PBEsol predicts that a (010) slab of CoPtNi in Imm2 (t_film = 7.2 Å) has a D(E) averaged from about 0.2 eV below to about 0.2 eV above E_F of 1.346 states/eV per atom, a spin polarisation near the Fermi level of -72.45 % and a largest local spin magnetic moment μ_spin of 2.017 Bohr magnetons.
LDA predicts that a (101) slab of CuAl2-type iron distannide (t_film = 6.1 Å) (remark: not the ground state) has a D(E) averaged from about 0.2 eV below to about 0.2 eV above E_F of 0.860 states/eV per atom, a spin polarisation near the Fermi level of -34.29 % and a largest local spin magnetic moment μ_spin of 1.933 Bohr magnetons.
r²SCAN predicts that a (010) slab of Ti₅VC₆ in C2/m (t_film = 9.0 Å) has a D(E) averaged from about 0.2 eV below to about 0.2 eV above E_F of 0.370 states/eV per atom.
PBEsol gives the (100) surface of YFeNiSi2 in I-4m2 (7.7 Å film) (remark: doubtful) a D(E) averaged from about 0.2 eV below to about 0.2 eV above E_F of 0.774 states/eV per atom.
PBEsol gives the (001) surface of Mo in Im-3m (6.3 Å film) a D(E) averaged from about 0.2 eV below to about 0.2 eV above E_F of 1.298 states/eV per atom.
PBE gives a (111) slab of fcc titanium (t_film = 9.5 Å) a D(E) averaged from about 0.2 eV below to about 0.2 eV above E_F of 2.012 states/eV per atom.
r²SCAN predicts that β-brass (CuZn) has a D(E) averaged from about 0.2 eV below to about 0.2 eV above E_F of 0.241 states/eV per atom and an average band velocity magnitude at E_F of 13.35 10⁵ m/s.
vdW-DF-C09 predicts that a (10-11) slab of Au₂In₃Sn in R-3m (t_film = 12.0 Å) has a D(E) averaged from about 0.2 eV below to about 0.2 eV above E_F of 0.384 states/eV per atom.
LDA predicts that AgGaSeTe in P3m1 has a D(E) averaged from about 0.2 eV below to about 0.2 eV above E_F of 0.373 states/eV per atom and an average band velocity magnitude at E_F of 6.508 10⁵ m/s.
r²SCAN gives the (010) surface of CrB4 in Pnnm (8.2 Å film) a D(E) averaged from about 0.2 eV below to about 0.2 eV above E_F of 0.292 states/eV per atom.
r²SCAN predicts that a (010) slab of TaNbC₂ in R-3m (t_film = 9.4 Å) has a D(E) averaged from about 0.2 eV below to about 0.2 eV above E_F of 0.335 states/eV per atom.
PBE+D3(BJ) predicts that a 2D form of VNbAs₂Br₂ in Cm (1L) has a D(E) averaged from about 0.2 eV below to about 0.2 eV above E_F of 0.703 states/eV per atom, a spin polarisation near the Fermi level of -34.19 % and a largest local spin magnetic moment μ_spin of 0.771 Bohr magnetons.
AM05 gives ScCu₂N₂Cl in P-6m2 a D(E) averaged from about 0.2 eV below to about 0.2 eV above E_F of 0.890 states/eV per atom.
PBEsol gives a (110) slab of WCu in P4/mmm (t_film = 14.9 Å) a D(E) averaged from about 0.2 eV below to about 0.2 eV above E_F of 0.818 states/eV per atom.
PBE predicts that a (11-20) slab of AgCuAl₂ in P-6m2 (t_film = 4.3 Å) (remark: doubtful) has a D(E) averaged from about 0.2 eV below to about 0.2 eV above E_F of 0.490 states/eV per atom.
r²SCAN predicts that a (100) slab of Lu₂Pd₂Pb in P4/mbm (t_film = 11.5 Å) has a D(E) averaged from about 0.2 eV below to about 0.2 eV above E_F of 0.444 states/eV per atom.